Task: estimate the HISS result for rhombohedral TaZrCrMo3 (R3m).
Answer: calculated electronic band gap 0.00 eV

Task: estimate the HSE06 result for MoAgNi2 (I-4m2) (on the lattice of MoRuNi2).
Answer: electronic density of states near the Fermi level (within about 0.2 eV) 0.559 states/eV per atom, spin polarization ratio near the Fermi energy -19.21 % and maximum local spin moment 0.519 μ_B

Task: estimate the PBEsol result for monoclinic Ag3InGa2Te6 (C2).
Answer: K0 47 GPa

Q: What does r2SCAN give for orthorhombic CsAuMgTe2 (Cmme) (under biaxial strain of +1.5% in the (010) plane) (remark: without LO-TO splitting)?
A: The highest-frequency Γ mode without LO–TO splitting is 280 1/cm.

Task: estimate the r2SCAN result for tetragonal HfCu2Zn (P4/mmm).
Answer: ρ 10.28 g/cm^3, average nearest-neighbor distance ⟨dNN⟩ 2.719 Å and average distance from the Cu site to its 12 nearest neighbors 2.776 Å

Task: estimate the HSE06 result for RbKN2F (C2/m).
Answer: volume per atom 20.6 Å³/atom

Q: What does HISS give for orthorhombic CsKCaBrI3 (Imm2)?
A: The lowest zone-centre optic mode frequency (negative when imaginary) is -42.33 1/cm.

Q: What does PBEsol give for tetragonal LaAuGa6 (P4/mmm) (under biaxial strain of -1% in the (100) plane)?
A: The volume per atom is 19.1 Å³/atom.